At the MACE-MPA-0 (machine-learned potential) level, Hf3Ta2CrN6 in P3m1, no. 156 (remark: without LO-TO splitting) shows a highest Γ-point phonon frequency of 622 1/cm. According to PET-OMat-S+D3(BJ) (machine-learned potential), AgAuAl2S4 in P2221, no. 17 (remark: without LO-TO splitting) has a highest Γ-point phonon frequency of 466 1/cm.